First-principles data

C2H10N2O6P2Zn2 (P21/c) / r2SCAN+rVV10 shifted to the HSE06 gap / index of refraction at 589 nm for light polarized 17° from the c-axis: 1.59 / refractive index at 589 nm in a direction 46° from the a axis: 1.61 / index of refraction along b at a wavelength of 589 nm: 1.61
K2Li2NpO4 (C2/m) / r2SCAN shifted to the HSE06 gap / index of refraction at 589 nm for light polarized 12° from the c-axis: 1.74 / refractive index at 589 nm in a direction 10° from the a axis: 1.80 / index of refraction along b at a wavelength of 589 nm: 1.83
Cs2TeI4Br2 (I4/mmm) / r2SCAN+rVV10 shifted to the HSE06 gap / no(589 nm): 3.18 / refractive index n in the crystallographic c direction at λ = 589 nm: 2.49
KHo(SO4)2·H2O (P21/c) / r2SCAN shifted to the HSE06 gap / index of refraction along b at a wavelength of 589 nm: 1.60 / refractive index at 589 nm in a direction 41° from the a axis: 1.61 / index of refraction at 589 nm for light polarized 11° from the c-axis: 1.62; vs observed: refractive index 1.579 (single crystal, at 488 nm, middle principal value, 298 K)
FrInP2S7 (C2) / r2SCAN+rVV10 shifted to the HSE06 gap / refractive index along c* at a wavelength of 589 nm: 2.24 / index of refraction along b at a wavelength of 589 nm: 2.32 / refractive index at 589 nm for light polarized along a: 2.38
Na2CeCdSe4 (P2/m) / r2SCAN+rVV10 shifted to the HSE06 gap / refractive index at 589 nm in a direction 45° from the a axis: 2.86 / index of refraction at 589 nm for light polarized 25° from the c-axis: 3.07 / index of refraction along b at a wavelength of 589 nm: 3.00
KTaWO6 (Ima2) / r2SCAN shifted to the HSE06 gap / refractive index at 589 nm for light polarized along a: 2.08 / index of refraction along b at a wavelength of 589 nm: 2.06 / refractive index n in the crystallographic c direction at λ = 589 nm: 2.01
Cs2NaAg3F12 (R-3) / r2SCAN shifted to the HSE06 gap / no(589 nm): 1.64 / refractive index n in the crystallographic c direction at λ = 589 nm: 1.77
CaTmAgTe3 (P21/m) / r2SCAN+rVV10 shifted to the HSE06 gap / n (λ = 589 nm, E nearly ⊥ ab): 3.24 / index of refraction along b at a wavelength of 589 nm: 3.35 / refractive index at 589 nm in a direction 6° from the a axis: 3.42
Rb3Sm2AcTe6 (C2/m) / r2SCAN+rVV10 shifted to the HSE06 gap / refractive index along c* at a wavelength of 589 nm: 2.53 / index of refraction along b at a wavelength of 589 nm: 2.77 / refractive index at 589 nm for light polarized along a: 2.77
Ti2At3Cl3 (P-62m) / r2SCAN+rVV10 shifted to the HSE06 gap / no(589 nm): 2.34 / refractive index n in the crystallographic c direction at λ = 589 nm: 2.56
EuYSi2O7 (C2) / r2SCAN shifted to the HSE06 gap / index of refraction at 589 nm for light polarized 25° from the c-axis: 1.69 / index of refraction along b at a wavelength of 589 nm: 1.75 / refractive index at 589 nm in a direction 37° from the a axis: 1.76
SnAs2Se4 (R-3m) / r2SCAN+rVV10 shifted to the HSE06 gap / no(589 nm): 5.12 / refractive index n in the crystallographic c direction at λ = 589 nm: 6.97
Mg2ScO2(PO4) (C2/c) / r2SCAN shifted to the HSE06 gap / index of refraction at 589 nm for light polarized 3° from the c-axis: 1.68 / index of refraction along b at a wavelength of 589 nm: 1.70 / index of refraction at 589 nm approximately perpendicular to the bc-plane: 1.78
BaMn2O(PO4)2 (C2) / r2SCAN+U shifted to the HSE06 gap / index of refraction along b at a wavelength of 589 nm: 1.76 / index of refraction at 589 nm for light polarized 27° from the c-axis: 1.85 / refractive index at 589 nm in a direction 32° from the a axis: 1.90
Li2UMo2O10 (P-1) / r2SCAN shifted to the HSE06 gap+SOC / refractive index at 589 nm in a direction 16° from the a axis: 1.88 / n (λ = 589 nm, E at 33° to b): 1.92 / index of refraction at 589 nm for light polarized 18° from the c-axis: 1.95
ordered Ag2Se0.5S0.5 (I41md) / r2SCAN+rVV10 shifted to the HSE06 gap / no(589 nm): 3.25 / refractive index n in the crystallographic c direction at λ = 589 nm: 3.07
sodium yttrium tetrafluoride (P4/mmm) / r2SCAN shifted to the HSE06 gap / no(589 nm): 1.47 / refractive index n in the crystallographic c direction at λ = 589 nm: 1.45
Y10Ta4O25 (Pm) / r2SCAN shifted to the HSE06 gap / refractive index at 589 nm in a direction 34° from the a axis: 2.04 / index of refraction along b at a wavelength of 589 nm: 2.05 / index of refraction at 589 nm for light polarized 37° from the c-axis: 2.06
Cu2MgSnTe4 (I-42m) / r2SCAN+rVV10 shifted to the HSE06 gap / no(589 nm): 2.77 / refractive index n in the crystallographic c direction at λ = 589 nm: 3.06
α-nickel(II) molybdate / r2SCAN+U shifted to the HSE06 gap / index of refraction at 589 nm for light polarized 51° from the c-axis: 2.29 / index of refraction along b at a wavelength of 589 nm: 2.30 / refractive index at 589 nm in a direction 27° from the a axis: 2.31
K3V3O8 (P-3m1) / r2SCAN+U shifted to the HSE06 gap / no(589 nm): 2.03 / refractive index n in the crystallographic c direction at λ = 589 nm: 2.04
C7H4OCl2 (P21) / r2SCAN+rVV10 shifted to the HSE06 gap / refractive index at 589 nm in a direction 29° from the a axis: 1.55 / index of refraction along b at a wavelength of 589 nm: 2.09 / index of refraction at 589 nm for light polarized 26° from the c-axis: 2.11
RbLaF4 (Pnma) / r2SCAN shifted to the HSE06 gap / refractive index at 589 nm for light polarized along a: 1.52 / index of refraction along b at a wavelength of 589 nm: 1.53 / refractive index n in the crystallographic c direction at λ = 589 nm: 1.52
BaSrSnSe4 (Ama2) / r2SCAN+rVV10 shifted to the HSE06 gap / refractive index at 589 nm for light polarized along a: 2.55 / index of refraction along b at a wavelength of 589 nm: 2.50 / refractive index n in the crystallographic c direction at λ = 589 nm: 2.60
TbYSi2O7 (C2) / r2SCAN shifted to the HSE06 gap / index of refraction at 589 nm for light polarized 3° from the c-axis: 1.69 / index of refraction along b at a wavelength of 589 nm: 1.74 / index of refraction at 589 nm approximately perpendicular to the bc-plane: 1.75
YAuTe2 (Cm) / r2SCAN+rVV10 shifted to the HSE06 gap / refractive index at 589 nm in a direction 44° from the a axis: 4.12 / index of refraction at 589 nm for light polarized 28° from the c-axis: 4.28 / index of refraction along b at a wavelength of 589 nm: 4.68
LaRhSe3 (Pnma) / r2SCAN shifted to the HSE06 gap / refractive index at 589 nm for light polarized along a: 3.81 / index of refraction along b at a wavelength of 589 nm: 3.68 / refractive index n in the crystallographic c direction at λ = 589 nm: 3.42
Na2NdYSe4 (P2/m) / r2SCAN+rVV10 shifted to the HSE06 gap / refractive index along c* at a wavelength of 589 nm: 2.43 / index of refraction along b at a wavelength of 589 nm: 2.61 / refractive index at 589 nm for light polarized along a: 2.61
CaCuScTe2Se (Cmcm) / r2SCAN shifted to the HSE06 gap / refractive index at 589 nm for light polarized along a: 3.55 / index of refraction along b at a wavelength of 589 nm: 3.58 / refractive index n in the crystallographic c direction at λ = 589 nm: 3.68
CsNa2Sb (Pmmn) / r2SCAN+rVV10 shifted to the HSE06 gap / refractive index at 589 nm for light polarized along a: 3.15 / index of refraction along b at a wavelength of 589 nm: 3.05 / refractive index n in the crystallographic c direction at λ = 589 nm: 3.45
ZrV4S8 (P63/mmc) / r2SCAN shifted to the HSE06 gap / no(589 nm): 4.10 / refractive index n in the crystallographic c direction at λ = 589 nm: 3.32